Calculated properties

DFT (r2SCAN) run on lautite (CuAsS) (No. 62), (001) surface plane, 10.7 Å film finished: average nearest-neighbor distance = 2.219 Å, distance between the top and bottom atomic planes of the slab = 9.791 Å, closest atom–atom distance = 2.130 Å